Simulation summary

[r2SCAN+rVV10] CsLu₅Se₈ (Immm): density = 6.88 g/cm³, energy above competing phases = 1 meV/atom, cohesive energy = 5.32 eV/atom
[HSEsol] CsTaBr₆ (C2/c): volume = 33.5 Å³/atom
[DFT-PBE] In₂WO₄ (C2/c): energy of formation = -1.60 eV/atom
[DFT (r2SCAN)] GdMnB₄ (Cmmm): net moment = 0.85 μB/atom
[r2SCAN+U] K₂WReO₆ (Fm3̄m): volume = 12.0 Å³/atom
[r2SCAN+rVV10] RhTeCl (P63/mmc): theoretical excess of a free layer's least direct gap over its band gap = 0.14 eV, depth of a free layer's highest filled level below the vacuum's = 6.36 eV, step in the vacuum level across a free layer = 1.32 eV, theoretical excess of a free layer's band gap over the crystal's = 0.82 eV, net moment of a free layer = 0 μB per nm²
[DFT (r2SCAN)] CaOs2B2 (Fddd): density = 9.99 g/cm³, energy above competing phases = 50 meV/atom, cohesive energy = 6.44 eV/atom, states at Fermi level = 0.53 per eV per atom
[DFT (r2SCAN)] Y12Ni6Pb (Im-3): volume = 24.4 Å³/atom
[DFT-PBE] Eu₂VI₄Br₂ (C2/m): net moment = 1.89 μB/atom
[HSEsol] K₂PdCl₅ (P4/mmm): energy of formation = -1.38 eV/atom
[DFT-PBE] BaCeTi₂O₆ (P4/mmm): volume = 12.6 Å³/atom
[LAK] Mg₂BeP₂ (P4̄m2): volume = 18.3 Å³/atom